Calculated properties

O monovacancy next to 2 Al substituted for 2 Hf near the interface of amorphous In2O3 capped with amorphous HfO2, 0.0 Å into the amorphous HfO2 from interface 1 | r2SCAN (remark: one site in one model; the defect moves or rebonds away from this site; a nearby site is lower; a lower state of another sort isn't counted; the same calculation in HSE06 missed its lab check) | thermodynamic transition level ε(+2/0) relative to the valence band maximum of amorphous In2O3: 0.83 eV